{"compound": "ordered CdTe₀.₅Se₀.₅", "space_group": "#156", "system": "negative charge carriers (e⁻)", "method": "r2SCAN + spin-orbit coupling", "remark": "The undoped crystal's own electrons and holes change the coefficient by 10 μV/K or more up to 10¹⁸ per cm³ at 900 K, and the second set's often at heavier doping and lower temperature too. Those values hang on the gap, and on giving electrons and holes the same relaxation time. r2SCAN usually makes a gap too narrow. HSE06 gives these bands a gap of 0.78 eV", "Seebeck coefficient at 300 K (doping 1e+18 per cm³) [μV/K]": -200, "Seebeck coefficient at 300 K (doping 1e+19 per cm³) [μV/K]": -68}
{"compound": "ordered InTe₀.₅Se₀.₅", "space_group": "#187", "method": "r2SCAN + spin-orbit coupling", "remark": "The undoped crystal's own electrons and holes change the coefficient by 10 μV/K or more up to 10¹⁸ per cm³ at 600 K and up to 10¹⁹ at 900 K, and the second set's often at heavier doping and lower temperature too. Those values, of which some even have their sign reversed, hang on the gap, and on giving electrons and holes the same relaxation time. r2SCAN usually makes a gap too narrow. HSE06 gives these bands a gap of 0.59 eV", "undoped conductivity over relaxation time (a, 300 K) [×10¹⁸ per Ω m s]": 0.00082, "undoped conductivity over relaxation time (a, 600 K) [×10¹⁸ per Ω m s]": 0.060, "undoped conductivity over relaxation time (a, 900 K) [×10¹⁸ per Ω m s]": 0.33, "undoped conductivity over relaxation time (c, 300 K) [×10¹⁸ per Ω m s]": 0.0026, "undoped conductivity over relaxation time (c, 600 K) [×10¹⁸ per Ω m s]": 0.16, "undoped conductivity over relaxation time (c, 900 K) [×10¹⁸ per Ω m s]": 0.71}